Computed values

Task: estimate the PBEsol result for a neutral vanadium antisite on the Ge site (next to 5 Ge, 3 Mo and 2 V) in orthorhombic MoV₂Ge₆ in C222 (36-atom cell, μi = μi(pure element)).
Answer: formation energy 0.74 eV

Task: estimate the r2SCAN result for the (11-20) facet of rhombohedral ScYAsTe in R3m (4.0 Å thick film).
Answer: work function 3.90 eV

Task: estimate the r2SCAN result for the (11-20) facet of rhombohedral Cu₃Ag₂Pt in R3m (5.4 Å thick film).
Answer: surface energy 1.46 J/m²

Q: What does r2SCAN give for tetragonal Pt₆RhMn in I4/mmm?
A: The density of states within about 0.4 eV of the Fermi level is 1.029 states/eV per atom and the largest spin moment on one atom is 4.120 μB.

Task: estimate the HISS result for the (001) surface of lacunar spinel V4GaSe8 in F-43m (10.0 Å film).
Answer: net magnetic moment 0.54 μB per atom

Task: estimate the PBEsol result for the (0 1 0) facet of orthorhombic Ni₃CoFe₂ in Cmmm (15.7 Å thick film).
Answer: net magnetic moment 1.50 μB per atom

Task: estimate the SevenNet-0 (machine-learned potential) result for tetragonal Mn₂GeSe₄ in I-42m (remark: not the ground state).
Answer: shear modulus (Hill average) 12.13 GPa, Young's modulus (Hill average) 31.48 GPa, elastic constant C11 35.45 GPa, elastic constant C12 16.85 GPa, elastic constant C13 22.84 GPa and elastic constant C33 39.67 GPa

Task: estimate the r2SCAN+SOC result for the (110) surface of In3Ga2Te5 in I4/mmm (9.1 Å film).
Answer: work function 4.66 eV

Q: What does r2SCAN give for the neutral Va_B defect in trigonal GaAl₂B₃N₆ in P31m (36-atom cell, μi = μi(pure element))?
A: The formation energy is 6.51 eV.

Task: estimate the HSE06 result for cubic GaCuZr in F-43m.
Answer: density of states within about 0.4 eV of the Fermi level 0.171 states/eV per atom

Task: estimate the WC result for the (1 0 0) facet of tetragonal In₃MgSr in I-4m2 (4.7 Å thick film).
Answer: surface energy 0.77 J/m²

Q: What does HISS give for the (0 0 1) facet of monoclinic AlIn₂ in C2/c (13.3 Å thick film)?
A: The work function is 4.03 eV.

Task: estimate the WC result for the (0 0 1) facet of monoclinic MgBa₂O₃ in C2/c (6.2 Å thick film).
Answer: ionization potential 3.52 eV

Task: estimate the SOGGA result for the neutral P_Al defect (site 1 of 2) in orthorhombic Al₃Ga₃PAs₅ in Pmm2 (24-atom cell, μi = μi(pure element)) (remark: doubtful: it includes the strain energy of another functional's geometry).
Answer: formation energy 2.42 eV

Q: What does r2SCAN give for a (100) film of CoMnBaP₂ (approximately 8 Å thick, with Ni on the outermost Mn sites) (remark: doubtful)?
A: The work function is 3.66 eV.

Q: What does MACE-MPA-0+D3(BJ) (machine-learned potential) give for the As_Se defect (site 1 of 2) in orthorhombic Ga₂SeS in Pmn2₁ (1 out of 8)?
A: The substitution energy is 1.44 eV.

Q: What does HSE06 give for the Hf_Zr defect in trigonal Zr₆C₂N in P-31m (1 out of 18) (remark: doubtful: the cells may differ in a second way, such as a distortion that only some of them made, so their differences needn't come from the stated change)?
A: The substitution energy is -0.11 eV.

Task: estimate the HSE06 result for orthorhombic AlPtCa in Pbcm.
Answer: calculated band gap 0.00 eV

Q: What does MACE-MPA-0 (machine-learned potential) give for LaAc in P4/mmm?
A: The shear modulus (Hill average) is 16.77 GPa, the Young's modulus (Hill average) is 40.54 GPa, the Poisson's ratio (Hill average) is 0.209, the longitudinal speed of sound in a polycrystal is 2.482 km/s, the transverse speed of sound in a polycrystal is 1.506 km/s and the elastic Debye temperature is 143.6 K.

Q: What does r2SCAN+rVV10 give for Sn substituting for Mg in Mg2C in Fm-3m (1 in 32) (remark: doubtful: the moment doesn't fit the electron count, so bands are partly filled on this k-mesh)?
A: The net spin moment of the cell is 0.963 μB and the largest spin moment on one atom is 0.010 μB.

Q: What does PBEsol give for the Nb_Cu defect in orthorhombic CuBa₂O₃ in Immm (1 out of 5)?
A: The density of states within about 0.4 eV of the Fermi level is 0.178 states/eV per atom.

Task: estimate the AM05 result for the (10-11) facet of trigonal Mg₂CaP₂O₈ in P-3 (3.8 Å thick film).
Answer: calculated band gap 4.92 eV

Task: estimate the r2SCAN result for a neutral Ti vacancy in TiMo2Al2 in P4/mbm (30-atom cell).
Answer: density of states within about 0.4 eV of the Fermi level 0.449 states/eV per atom

Q: What does LDA give for tetragonal NbNaK₂Se₄ in I-42m?
A: The mean electron effective mass is 0.78 electron masses.